Simulation summary

* F-decorated N dangling bond with two Si neighbours near the interface of Si3N4 on the polar surfaces of Al0.25Ga0.75N, N-face (000-1) Al0.25Ga0.75N/a-Si3N4 interface 2, 4.6 Å into the Si3N4: TASK (remark: one site in one model; a metastable level in HSE06; the glass itself may hold the carrier; a lower structure may be missing; a nearby site is lower; a lower state of another sort isn't counted; the defect moves or rebonds away from this site; the carrier is trapped on other atoms nearby; the same calculation in HSE06 missed its lab check) Fermi level position above the Al0.25Ga0.75N VBM where the stable charge state changes between +1 and 0 0.84 eV
* Co(Me-amd)2 adsorbed on Si-terminated CoSi2(111) precovered with 16.1 Si per nm², 1.49 nm² cell, Me-amd: N,N'-dimethylacetamidinate: rev-vdW-DF2 (remark: this method missed its lab check on clean surfaces) adsorption energy ΔE_ads (exothermic negative) -3.91 eV, ΔE_ads relative to the clean surface (positive = weaker adsorption) 0.19 eV
* *(CH3)3CNH2 → *(CH3)3CNH + *H on CH2CHCH2*-precovered Mo(110), 2.7 CH2CHCH2* nm⁻², supercell area of 1.12 nm²: harmonic transition-state theory on RPBE//rev-vdW-DF2 (remark: the barrier may be too high, as the path starts above the reactants' lowest state; may be too fast, as any rise to the separated fragments isn't counted; the reactant is unbound in this method, so this means little) log10 of the forward rate constant in s⁻¹ at 200 °C 4.5, log10 of the forward rate constant in s⁻¹ at 300 °C 6.0, log10 of the forward rate constant in s⁻¹ at 400 °C 7.0
* amorphous InGaZnO4 capped with amorphous SiO2 (model no. 2), In atom (bonded to 6 O at 2.01 to 2.48 Å; 1.6 Å from the defect's centre; 2.5 Å into the amorphous InGaZnO4 from the interface) at a Ga vacancy with added H (charge 0; 1.3 Å into the amorphous InGaZnO4 from the interface) in a stack: HSE06 (remark: one small model of the interface; includes a wider rearrangement of the stack; atoms move off their sites) q_IAO(In) in the ground state 1.24 e
* ZnO(0001) (wurtzite, hydroxylated, 5.6 bridging OH/nm²), C atom (in C5H14NOSn; bonded to 3 H and C; one of 2 alike) of the adsorbed product of the step O-Sn(iPr)(NMe2)2* + H2O → O-Sn(iPr)(NMe2)(OH)* + HNMe2 (earlier: Sn(iPr)(NMe2)3 binds at O-H and loses NMe2 as HNMe2), adsorbate coverage of 0.92 per nm²: r2SCAN on r2SCAN+rVV10 geometries (remark: the slab has an unscreened polarization field; the product may have lower forms) C Bader charge (ground state) -0.03 e, final-state Bader charge of C, including the core-hole charge -1.10 e, adsorbate's uptake of Bader electrons in response to core ionisation (overstates the charge transfer) 0.17, difference between the highest and lowest initial-state C 1s shifts of like atoms 0.09 eV
* amorphous SiO2 with one OH group per six Si atoms (Si36O75H6 model), reaction Si-OH + HBr → Si-Br + H2O of one molecule with one Si-OH bond, at one 1.61 Å bond picked as typical, with the attacked Si bonded to 4 O, and the leaving O to 1 H and 1 Si at an angle of 121° to the bond, at the transition state: r2SCAN+rVV10 (remark: the glass is a bond-switching model; the highest of 2 saddles; a higher saddle may lie on the way) attacked-Si Bader charge 3.12 e, q_Bader(leaving O) -1.27 e, net Bader charge on the reacting molecule's Br -0.66 e, Bader charge q(H) of the transferred atom 0.61 e
* reactant-side complex (gas-phase oxidative addition, RuCl4 + N2H4 → Ru(NH2)2Cl4), spin multiplicity 1: PBE0-D3(BJ)//ωB97X-D3(BJ) (remark: not checked against measurements; a ground state's spin is unsure; spin-contaminated) relative enthalpy at 298 K (vs. separated reactants) -126.4 kJ mol⁻¹
* reaction Ir(hfac)(CO)2(g) + 25/2 H2(g) → Ir(s) + 2 CO2(g) + 5 CH4(g) + 6 HF(g), hfac: hexafluoroacetylacetonate: CCSD(T) with measured sublimation enthalpies reaction enthalpy at 298 K -9.41 eV
* a-In-Ga-O (cation ratio In:Ga = 2:1), O atom (bonded to 2 In and 2 Ga; 2.78 Å from the defect) at interstitial H (charge +1; as a hydroxyl; nearest metals In at 2.5 Å, Ga at 2.6 Å, In at 2.6 Å, Ga at 2.8 Å and In at 2.8 Å): r2SCAN (remark: such values missed their lab check; a learned potential made the glass) ¹⁷O C_Q 3.18 MHz, quadrupolar asymmetry 0.58
* the gas-phase silylation CuI + SiH2Cl2 → Cu(SiHCl2) + HI: ωB97X-D3(BJ) reacting Cu-I bond length in reactant 1 2.37 Å, Mayer bond order of the first reactant's reacting copper–iodine bond 1.04, Cu Hirshfeld charge (first reactant) 0.36 e, r(H-Si) for the reacting bond of reactant 2 1.47 Å, Mayer bond index for the H-Si bond that reacts in the second reactant 0.94
* quartz-type GeO2, interstitial indium (In_i) diffusion, path: the lowest for long-range travel along one line, charge +3: HSE06 (remark: a rival form or path lies close; an unconfirmed saddle; not checked against measurements) lowest principal value of the migration dipole tensor, P_saddle − ⟨P_ground⟩ with the ground state averaged over its orientations (positive when it dilates the lattice) -1.6 eV, second-largest eigenvalue of the migration dipole tensor P_sad − ⟨P_gs⟩, ground state averaged over its orientations, positive sign for dilation -0.9 eV, highest principal value of the activation elastic dipole tensor (saddle point minus orientation-averaged ground state, positive for expansion) 4.3 eV
* cubic diamond (C), Al_C-Si_C, global-minimum configuration found for each charge state: r2SCAN (remark: the pair may not be bound) V_rel (q = 0) 18.0 Å³, rate of change of formation energy with (001) in-plane biaxial tensile strain at charge 0 -905 meV/%, lowest slope of formation energy vs. tensile strain among defect orientations, uniaxial stress along [110], charge 0 -555 meV/%, highest slope of formation energy vs. tensile strain among defect orientations, uniaxial stress along [110], charge 0 -337 meV/%
* Si2Cl6* → SiCl2SiCl3* + Cl* on CoSi(100) (Co/Si-terminated) with 2.6 nm⁻² of preadsorbed acetylacetonate, 1.56 nm² cell, acac: acetylacetonate: rev-vdW-DF2 (remark: this method missed its lab check on clean surfaces' barriers; getting through the layer probably has a higher barrier; it binds differently on the clean surface; the clean surface's cell may differ in width) transition-state destabilisation relative to the clean surface, both energies referenced to the gas (positive = less stable) 1.86 eV
* InGaZnO4 in the amorphous state, reaction Ga-O + NH3 → Ga-NH2 + H-O of one molecule with one Ga-O bond, for one 1.91 Å Ga–O bond chosen for a low-energy transition state, attacked Ga bonded to 5 O, leaving O bonded to 2 Ga and 1 In at 104° and 105° to that bond: r2SCAN+rVV10 (remark: this method missed its lab check on reaction energies; a learned potential made the glass; other bonds change too; the search is unsure in glasses with a metal) reaction free energy (25 °C, 1 bar of each gas) 0.69 eV, reaction free energy (400 °C, 1 bar of each gas) 1.33 eV, reaction free energy (900 °C, 1 bar of each gas) 2.13 eV
* amorphous mixed oxide of indium, gallium and zinc in the atomic proportions 1:3:2, O atom (bonded to 1 In and 2 Zn; 3.25 Å from the defect) at interstitial H (charge -1; as H on metal; nearest metals Ga at 1.8 Å, In at 2.1 Å, Ga at 2.5 Å, Zn at 2.6 Å and Ga at 2.6 Å): r2SCAN (remark: not checked against measurements; a learned potential made the glass; usually not the lowest form at this charge; without the cell's charged background, about 0.2 eV higher per unit of positive charge; with the core hole its sign may differ) ΔE_B(O 1s, initial state) with respect to the pristine-film O average -0.69 eV, defect-induced initial-state shift in the O 1s binding energy of the same atom -0.05 eV
* amorphous mixed oxide of indium, gallium and zinc in the atomic proportions 1:4:1, O atom (bonded to 1 In and 2 Ga; to 2 In and 1 Ga without the defect; 2.58 Å from the defect) at an O vacancy holding two H (charge 0; as two H on metals; the missing O was bonded to 3 Ga; nearest metals Ga at 2.1 Å, Ga at 2.3 Å, Ga at 2.9 Å, Zn at 3.0 Å and Ga at 3.2 Å): r2SCAN (remark: such values missed their lab check; a learned potential made the glass; includes a lasting rearrangement of the glass) ¹⁷O C_Q 3.36 MHz, quadrupolar asymmetry 0.53
* wurtzite AlN co-doped with Zn (12.5% of cation sites) and Sn (12.5% of cation sites), σ = 0, Al36Zn6Sn6N48 SQS (one configuration), homogeneous P reversal, wurtzite → h-BN-like → inverted wurtzite: r2SCAN (remark: not checked against measurements) polarization switching barrier 281.4 meV per formula unit, E_reversed − E_initial (dopants fixed in place) -6.6 meV per formula unit, spontaneous polarization P_s (half the switched charge along c) 129.9 μC cm⁻²
* a-In-Zn-O (cation ratio In:Zn = 2:1), In atom (neighbours O at 2.09, 2.14, 2.15, 2.25 and 2.33 Å; nearest metal Zn at 3.09 Å; 2.21 Å from the defect) at an O vacancy with one H 3.1 Å away (charge 0; as H on metal; the missing O was bonded to 3 In and 1 Zn; the metals nearest to the vacant site are In at 1.8 Å, In at 2.2 Å, In at 2.2 Å, In at 3.4 Å and In at 3.5 Å): LAK on r2SCAN geometries (remark: not checked against measurements; a learned potential made the glass; the structure isn't a minimum in HSE06; the isotropic part lacks core polarization; this form is never the stable one in HSE06) isotropic hyperfine constant A_iso of ¹¹⁵In 123 MHz, smallest-magnitude principal value of the ¹¹⁵In hyperfine tensor 111 MHz, ¹¹⁵In HFCC (intermediate-magnitude principal component) 113 MHz, ¹¹⁵In HFCC (largest-magnitude principal component) 144 MHz
* isolated Re⁰–Tl⁰ atom pair, lowest-energy electronic solution found, classical scattering integral over the repulsive part of the pair potential, energy as E_CM: scalar-relativistic LDA (remark: not checked against measurements) σ_m at 100 eV 5.86 Å², σ_m at 300 eV 3.85 Å², σ_m at 1000 eV 2.29 Å², σ_m at 3000 eV 1.34 Å²
* second intermediate in the aqueous cleavage of the Si-O bond of SiF-O at a corner of the prism Si6O9, on the edge between its two triangles, whose other corners bear H (a cluster model of SiO2) by H3PO4, 3 further explicit waters, etchant at 1 mol/L, associative path; at this point: adduct: ωB97M-V/SMD//B3LYP-D4 Wiberg bond index of the Si–O bond to the leaving group 0.57, IAO partial charge of the central Si 1.86 e, IAO partial charge of the leaving oxygen atom -0.99 e
* gas-phase Hhfac-elimination reaction Rh(hfac)(CO)2 + HCl → RhCl(CO)2 + Hhfac, Hhfac: hexafluoroacetylacetone (enol), hfac: hexafluoroacetylacetonate: transition-state theory with Eckart tunneling on r2SCAN-D4//ωB97X-D3(BJ) (remark: the same calculation in ωB97M-V missed its lab check on rates) decadic logarithm of the reaction rate constant in cm³ per molecule per second at 100 °C in the high-pressure limit -20.5, decadic logarithm of the reaction rate constant in cm³ per molecule per second at 200 °C in the high-pressure limit -18.8, decadic logarithm of the reaction rate constant in cm³ per molecule per second at 300 °C in the high-pressure limit -17.7, decadic logarithm of the reaction rate constant in cm³ per molecule per second at 400 °C in the high-pressure limit -16.9
* aqueous oxidation of the Ge-Ge bond of Ge(OGeH3)3-GeH3 (a cluster model of germanium under its native oxide) by peracetic acid, multistep oxidation in 1 M etchant with 3 extra explicit solvent waters: ωB97M-V/SMD//B3LYP-D4 (remark: this method missed its lab check; a structure keeps a stray imaginary mode; the vibrations don't confirm a saddle) electronic energy of the first saddle point (Ge–O bond making with 2 H transfers) relative to the separated-reactant asymptote 17.7 kJ mol⁻¹
* cubic AlRh in Pm-3m, vacancy-mediated osmium diffusion, on the Rh sublattice, in a pair with one Rh vacancy: RPBE on r2SCAN geometries (remark: the same calculation in r2SCAN missed its lab check) activation energy of diffusion at a fixed vacancy concentration 4.29 eV
* 3C-SiC in F-43m, Fe on Si's site, 3C polytype, charge +1, spin 1/2, about D2d symmetry, nucleus: Si with 4 C at 1.88 to 1.91 Å, 3.1 Å from the atom with the most spin, mean of 8 alike: DD-PBE0 on HSE06 geometries (remark: the ground state is unsure; may be spin-contaminated; the isotropic part lacks core polarization) ²⁹Si isotropic hf coupling (A_xx + A_yy + A_zz)/3 -7.39 MHz, ²⁹Si dipolar hyperfine coupling T (A∥ = a_iso + 2T) -0.76 MHz